Simulation summary

* Bi1 Sb5 Se6 Te3 (No. 1), neutral Se vacancy (site 4 of 6), 30-atom cell, from the pure elements: LDA (remark: doubtful: it includes the strain energy of another functional's geometry) defect formation energy 1.5 eV
* Hf2Zr2Al3 (Cmmm), neutral C interstitial, 28-atom cell, from the pure elements: PBEsol defect formation energy 1.2 eV
* Ga1 Mn2 Zn5 (No. 55), neutral H in an interstitial position, 32-atom cell, from the pure elements: HSE06 (remark: doubtful: it includes the strain energy of another functional's geometry) defect formation energy 0.8 eV
* Nb1 O12 Sc6 (No. 148), neutral Sc vacancy, 38-atom cell, from the pure elements: r2SCAN defect formation energy 12.5 eV
* Al3 Pd2 Sc3 Si1 (No. 157), neutral Sc vacancy, 54-atom cell, from the pure elements: PBEsol defect formation energy 2.9 eV
* Hf3 N8 Ti2 Zr3 (No. 8), neutral Zr vacancy (site 2 of 3), 48-atom cell, from the pure elements: r2SCAN defect formation energy 2.2 eV
* mercury thioindate (HgIn2S4) (No. 227), neutral S vacancy, 28-atom cell, from the pure elements: r2SCAN+D4+SOC defect formation energy 1.9 eV
* Al6 Co1 Cu2 Ni3 (No. 38), neutral Cu vacancy (14-fold site), 24-atom cell, from the pure elements: LDA (remark: doubtful: it includes the strain energy of another functional's geometry) defect formation energy 0.6 eV
* ScInGaN3 (Cm), neutral Sc-on-Ga antisite (site 1 of 2), 36-atom cell, from the pure elements: MS0 (remark: doubtful: it includes the strain energy of another functional's geometry) defect formation energy -2.7 eV
* Co3Ga3Ge (R-3m), neutral Co-on-Ge antisite, 28-atom cell, from the pure elements: r2SCAN defect formation energy 0.0 eV
* Ga5 In1 P6 (No. 146), neutral In on the Ga site (site 1 of 3), 24-atom cell, from the pure elements: PBEsol defect formation energy 0.5 eV
* Ga3 Y4 Zn1 (No. 25), neutral Zn vacancy, 32-atom cell, from the pure elements: r2SCAN defect formation energy 1.6 eV
* Ga1 Se2 Te1 Y4 (No. 10), neutral Y vacancy (next to 1 Ga, 3 Se and 2 Te), 32-atom cell, from the pure elements: vdW-DF3-opt2 (remark: doubtful: it includes the strain energy of another functional's geometry) defect formation energy 2.0 eV
* Al1 Ir1 O4 (No. 109), neutral Ir vacancy, 48-atom cell, from the pure elements: r2SCAN defect formation energy 8.6 eV
* Al5 As3 Ga1 P3 (No. 6), neutral P vacancy (site 2 of 3), 24-atom cell, from the pure elements: HSE06 (remark: doubtful: it includes the strain energy of another functional's geometry) defect formation energy 4.4 eV
* Mg2 O6 Sb1 Sc1 (No. 146), neutral native Sc interstitial, 40-atom cell, from the pure elements: optB88-vdW (remark: doubtful: it includes the strain energy of another functional's geometry) defect formation energy 0.4 eV
* Pd8 Se1 Zn2 (No. 123), neutral Pd on the Se site, 44-atom cell, from the pure elements: r2SCAN+D3(BJ)-ATM defect formation energy 2.5 eV
* Al1 Cu1 V1 (No. 107), neutral vanadium on the Al site, 27-atom cell, from the pure elements: LDA (remark: doubtful: it includes the strain energy of another functional's geometry) defect formation energy 0.9 eV
* NbV2C2 (R-3m), neutral C vacancy, 35-atom cell, from the pure elements: PBEsol defect formation energy 1.6 eV
* Au1 Pt5 Zn2 (No. 55), neutral Au on the Pt site (site 1 of 3), 32-atom cell, from the pure elements: PBEsol defect formation energy 0.2 eV
* Al3 Ge1 Pt4 Y2 (No. 115), neutral Y vacancy, 30-atom cell, from the pure elements: SevenNet-0 (machine-learned potential) defect formation energy 3.4 eV
* B1 C4 Cs1 N4 (No. 88), neutral Cs vacancy, 40-atom cell, from the pure elements: PBEsol defect formation energy 7.2 eV
* Ge4Si3 (I-4m2), neutral H interstitial, 28-atom cell, Si-rich: rev-vdW-DF2 (remark: doubtful: it includes the strain energy of another functional's geometry) defect formation energy 1.7 eV
* Mo3 S2 Te6 Ti1 (No. 156), neutral Mo on the Te site (site 4 of 6), 36-atom cell, from the pure elements: PET-OMAD-S (machine-learned potential) (remark: doubtful: it includes the strain energy of another functional's geometry) defect formation energy 4.1 eV
* MgSc6Cu5 (Cmmm), neutral Sc vacancy (next to 6 Cu, 2 Mg and 6 Sc), 36-atom cell, from the pure elements: PET-OMAD-S (machine-learned potential) defect formation energy 0.6 eV
* Pd1 Rh3 (No. 139), neutral Rh vacancy (site 2 of 2), 32-atom cell, Pd-rich: r2SCAN (remark: doubtful) defect formation energy 1.5 eV
* Au2 Ca1 Mg2 (No. 123), neutral Mg on the Au site, 30-atom cell, from the pure elements: r2SCAN defect formation energy 1.5 eV
* Cd4 S1 Te3 (No. 115), neutral S on the Te site (site 1 of 2), 32-atom cell, from the pure elements: WC (remark: doubtful: it includes the strain energy of another functional's geometry) defect formation energy -0.5 eV
* Hf1 Pb1 S4 Tl2 (No. 15), neutral Hf on the Pb site, 32-atom cell, from the pure elements: r2SCAN+rVV10 defect formation energy -0.5 eV
* TaTi3C4 (Cmmm), neutral Ta vacancy, 48-atom cell, from the pure elements: PBEsol (remark: doubtful) defect formation energy 8.1 eV
* As1 Ga6 In2 N7 (No. 156), neutral In vacancy (site 1 of 2), 48-atom cell, from the pure elements: N12 (remark: doubtful: it includes the strain energy of another functional's geometry) defect formation energy 4.6 eV
* In3AsSb2 (P3m1), neutral Sb vacancy (site 2 of 4), 36-atom cell, from the pure elements: MS0 (remark: doubtful: it includes the strain energy of another functional's geometry) defect formation energy 2.2 eV